Within transition-state theory on r²SCAN+rVV10, pentanenitrile adsorbed on SiOCH model surface of methylated a-SiO2 (2.8 Si-CH3/nm², 1.4 OH/nm²) (1.45 nm² periodic slab model) (remark: not checked against measurements; one patch of a glass that a learned potential made; the slab may have a lower form) is found to have an activation energy of non-dissociative desorption at 250 °C (Arrhenius) of 0.79 eV, a base-10 logarithm of the Arrhenius A factor for non-dissociative desorption in s⁻¹ at 250 °C of 17.6, a log10[k_des,mol (s⁻¹)] at 150 °C of 8.1, a log10[k_des,mol (s⁻¹)] at 250 °C of 10.0, a log10[k_des,mol (s⁻¹)] at 350 °C of 11.2 and a log10[k_des,mol (s⁻¹)] at 450 °C of 12.0.
Within transition-state theory on r²SCAN+rVV10, methoxo(methyl)bis(methylcyclopentadienyl)hafnium adsorbed on a full inhibitor layer of bis(dimethylamino)dimethylsilane (bound by SiMe2(NMe2)2 → SiC4H12N* + C2H6N*; 1.3 per nm²) on bare W(110) surface (1.48 nm² periodic slab model) (remark: not checked against measurements; with estimated vibrations) is found to have an activation energy of non-dissociative desorption at 250 °C (Arrhenius) of 0.68 eV, a base-10 logarithm of the Arrhenius A factor for non-dissociative desorption in s⁻¹ at 250 °C of 18.8, a log10[k_des,mol (s⁻¹)] at 150 °C of 10.6 and a log10[k_des,mol (s⁻¹)] at 250 °C of 12.2.
Within transition-state theory on optB88-vdW//r²SCAN+rVV10, H2O adsorbed on a full inhibitor layer of CF3COOH (bound by CF3COOH + NH2* → C2O2F3* + NH3; 3.4 per nm²) on a-Si3N4 with 4.3 NH2/nm² and 4.3 NH/nm² (1.16 nm² periodic slab model) (remark: r2SCAN+rVV10 missed its lab check on layers' densities and losses; one patch of a glass that a learned potential made; the slab has a lower form) is found to have an activation energy of non-dissociative desorption at 250 °C (Arrhenius) of 0.53 eV, a log10[k_des,mol (s⁻¹)] at 150 °C of 8.9, a log10[k_des,mol (s⁻¹)] at 250 °C of 10.1, a log10[k_des,mol (s⁻¹)] at 350 °C of 10.9 and a log10[k_des,mol (s⁻¹)] at 450 °C of 11.5.
Within transition-state theory on optB88-vdW//r²SCAN+rVV10, (cyclopentadienyl)tris(dimethylamido)hafnium adsorbed on a full inhibitor layer of N,N-dimethylaniline (bound by PhNMe2 → C8H10N* + ½ H2; 1.9 per nm²), less one molecule per cell, on bare Ru(0001) surface (1.57 nm² periodic slab model) (remark: not checked against measurements; with estimated vibrations) is found to have an activation energy of non-dissociative desorption at 250 °C (Arrhenius) of 1.31 eV, a log10[k_des,mol (s⁻¹)] at 150 °C of 3.4, a log10[k_des,mol (s⁻¹)] at 250 °C of 6.4 and a log10[k_des,mol (s⁻¹)] at 350 °C of 8.5.
Within transition-state theory on rev-vdW-DF2//r²SCAN+rVV10, MoF6 adsorbed on a full inhibitor layer of butanal (bound by butanal → C4H7O* + ½ H2; 5.6 per nm²), less one molecule per cell, on clean TiN(100) (1.78 nm² periodic slab model) (remark: not checked against measurements; with estimated vibrations) is found to have an activation energy of non-dissociative desorption at 400 °C (Arrhenius) of 2.68 eV, a log10[k_des,mol (s⁻¹)] at 250 °C of -8.1, a log10[k_des,mol (s⁻¹)] at 400 °C of -2.3 and a log10[k_des,mol (s⁻¹)] at 550 °C of 1.4.
Within transition-state theory on r²SCAN+rVV10, HfCl4 adsorbed on a full inhibitor layer of (dimethylamino)trimethylsilane (bound by SiMe3(NMe2) + H* → SiC3H9* + C2H7N; 2.5 per nm²), less one molecule per cell, on non-crystalline HfO2 with 6.7 surface OH groups per square nanometer (1.19 nm² periodic slab model) (remark: not checked against measurements; one patch of a glass that a learned potential made; with estimated vibrations) is found to have an activation energy of non-dissociative desorption at 250 °C (Arrhenius) of 2.39 eV, a base-10 logarithm of the Arrhenius A factor for non-dissociative desorption in s⁻¹ at 250 °C of 18.2, a log10[k_des,mol (s⁻¹)] at 150 °C of -10.3, a log10[k_des,mol (s⁻¹)] at 250 °C of -4.9 and a log10[k_des,mol (s⁻¹)] at 350 °C of -1.2.
TiBr4 adsorbed on bare Cu(111) surface (0.88 nm² periodic slab model) was studied in transition-state theory on rev-vdW-DF2//r²SCAN+rVV10 (remark: this method missed its lab check on desorption), where its activation energy of non-dissociative desorption at 250 °C (Arrhenius) equals 1.21 eV, its log10[k_des,mol (s⁻¹)] at 150 °C equals 2.5, its log10[k_des,mol (s⁻¹)] at 250 °C equals 5.3, its log10[k_des,mol (s⁻¹)] at 350 °C equals 7.1 and its log10[k_des,mol (s⁻¹)] at 450 °C equals 8.5.
MoOCl4 adsorbed on a full inhibitor layer of acetic acid (bound by AcOH + OH* → C2H3O2* + H2O; 5.4 per nm²), less one molecule per cell, on non-crystalline Al2O3 with 7.2 surface OH groups per square nanometer (1.11 nm² periodic slab model) was studied in transition-state theory on optB88-vdW//r²SCAN+rVV10 (remark: not checked against measurements; one patch of a glass that a learned potential made; the reference layer relaxed to a lower form; the slab has a lower form; with estimated vibrations), where its activation energy of non-dissociative desorption at 400 °C (Arrhenius) equals 0.99 eV, its log10[k_des,mol (s⁻¹)] at 250 °C equals 7.1, its log10[k_des,mol (s⁻¹)] at 400 °C equals 9.3 and its log10[k_des,mol (s⁻¹)] at 550 °C equals 10.6.
Bis(acetylacetonato)dioxomolybdenum adsorbed on a full inhibitor layer of bis(dimethylamino)dimethylsilane (bound by SiMe2(NMe2)2 → SiC6H17N2* + ½ H2; 2.0 per nm²) on bare Mo(110) surface (1.54 nm² periodic slab model) was studied in transition-state theory on rev-vdW-DF2//r²SCAN+rVV10 (remark: not checked against measurements; it binds more strongly between the inhibitors; the adsorbed precursor is ionized, so this holds only at about one per cell; with estimated vibrations), where its activation energy of non-dissociative desorption at 250 °C (Arrhenius) equals 0.93 eV, its log10[k_des,mol (s⁻¹)] at 150 °C equals 7.5, its log10[k_des,mol (s⁻¹)] at 250 °C equals 9.6 and its log10[k_des,mol (s⁻¹)] at 350 °C equals 11.1.
Within transition-state theory on HSE06-D3(BJ)//r²SCAN+rVV10, dimethylbis(methylcyclopentadienyl)hafnium adsorbed on hydroxylated m-ZrO2(-111) surface (4.5 bridging OH/nm²) (1.33 nm² periodic slab model) (remark: not checked against measurements) is found to have an activation energy of non-dissociative desorption at 250 °C (Arrhenius) of 1.25 eV, a log10[k_des,mol (s⁻¹)] at 150 °C of 2.9, a log10[k_des,mol (s⁻¹)] at 250 °C of 5.8, a log10[k_des,mol (s⁻¹)] at 350 °C of 7.7 and a log10[k_des,mol (s⁻¹)] at 450 °C of 9.1.
Tetraisopropoxohafnium adsorbed on non-crystalline TiO2 with 4.1 surface OH groups per square nanometer (1.46 nm² periodic slab model) was studied in transition-state theory on r²SCAN+rVV10 (remark: not checked against measurements; one patch of a glass that a learned potential made), where its activation energy of non-dissociative desorption at 250 °C (Arrhenius) equals 2.90 eV, its base-10 logarithm of the Arrhenius A factor for non-dissociative desorption in s⁻¹ at 250 °C equals 23.5, its log10[k_des,mol (s⁻¹)] at 150 °C equals -11.1, its log10[k_des,mol (s⁻¹)] at 250 °C equals -4.5, its log10[k_des,mol (s⁻¹)] at 350 °C equals 0.0 and its log10[k_des,mol (s⁻¹)] at 450 °C equals 3.2.